Calculated properties

formula & symmetry & system & method & remark & result \\
\hline
[CoCl(OH)(H₂O)₃] species in an aqueous medium & - & trigonal bipyramidal, quartet & B3LYP-D4/C-PCM with no outer waters & - & harmonic wavenumber of the highest-frequency mode 3829 cm⁻¹ \\
BaPtAs2 & Cmcm & r2SCAN structure, axes c < a < b & hybrid DFT (HSE06) & - & resistivity–mean free path product for transport along a, constant-λ approximation 18.9 ×10⁻¹⁶ Ω m²; ρ₀λ product along b (constant mean free path approximation) 57.2 ×10⁻¹⁶ Ω m²; ρ₀λ product along c (constant mean free path approximation) 16.1 ×10⁻¹⁶ Ω m²; resistivity scaling figure of merit ρλ (constant-λ approximation, from orientation-averaged σ) 22.6 ×10⁻¹⁶ Ω m² \\
TiCp adsorbed on Si/Ti-terminated C54-TiSi2(131) (axes a < b < c) & - & - & optB88-vdW//rev-vdW-DF2 & the same calculation in rev-vdW-DF2 missed its lab check & ΔEf (vs. Ti(s), CH₄(g), H₂(g)) 3.39 eV \\
Ta₂Si & I4/mcm, no. 140 & off-center Cl on the Ta site & DFT (PBEsol) & not checked against measurements & ΔEf relative to the most stable Cl site (Ta-rich limit set by E_f = 0 for a native defect) 3.09 eV; ΔEf relative to the most stable Cl site (Si-rich limit set by E_f = 0 for a native defect) 0.00 eV; formation energy relative to the most stable Cl site, at the midpoint of the chemical potential range 0.19 eV \\